Calculated properties

Q: What does r²SCAN give for Co4Pd3Ni3 [P3m1] (-2% uniaxial strain along [11-20])?
A: The theoretical band gap is 0.00 eV.

Task: estimate the LAK result for Ge₂H₁₂B₂N₂ [P2₁/c] (at 1 GPa).
Answer: theoretical band gap 4.07 eV

Task: estimate the HSEsol result for Ti4Ir2Si3Ge [Amm2].
Answer: theoretical band gap 0.00 eV

Task: estimate the BLYP result for Sr3CaSe4 [Pm-3m] (+3.38% shear strain between [110] and [001]).
Answer: theoretical band gap 2.31 eV

Q: What does TASK give for Sr4Au4AsPBi2 [P3m1] (on the lattice of Sr4Ag4AsPBi2)?
A: The theoretical band gap is 0.00 eV.

Task: estimate the rMGGAC result for Pb₂Zn₂S₃Te [Amm2] (at 2 GPa).
Answer: theoretical band gap 0.54 eV

Task: estimate the LDA result for Y₂Ge₃Si₂ [C2/m].
Answer: theoretical band gap 0.00 eV

Task: estimate the r²SCAN result for SrY₄S₅ (strontium yttrium sulfide) [R3̄m] (on the lattice of SrY4Se5).
Answer: theoretical band gap 0.00 eV

Task: estimate the MS1 result for hexagonal SrNiO3 [P63/mmc].
Answer: theoretical band gap 2.04 eV

Q: What does r²SCAN give for the Al-Pd compound AlPd₃ [Pm3̄m] (on the lattice of CrPd3)?
A: The theoretical band gap is 0.00 eV.

Task: estimate the HSEsol result for Sr2Pt3LiAs4 [P-4m2] (on the lattice of Sr2Pt3LiSb4).
Answer: theoretical band gap 0.00 eV

Q: What does HSE12s give for InSc₃N₄ (indium scandium nitride) [Imm2]?
A: The theoretical band gap is 2.82 eV.

Q: What does r²SCAN give for SrCF [C2/m]?
A: The theoretical band gap is 3.94 eV.

Task: estimate the HISS result for CoSnF₆ (cobalt tin fluoride) [I4/m] (spins alternating (110) planes) (remark: doubtful: the cells may differ in a second way, such as a distortion that only some of them made, so their differences needn't come from the stated change).
Answer: theoretical band gap 5.07 eV

Q: What does HSE12s give for ZrS (zirconium sulfide) [P4/nmm]?
A: The theoretical band gap is 0.00 eV.
In the lab, ZrS (NaCl type, Fm-3m) shows a band gap of 0 eV (a metal, no gap).

Task: estimate the HSE result for Mg₃Zn₅S₆Te₂ [P3m1].
Answer: theoretical band gap 1.39 eV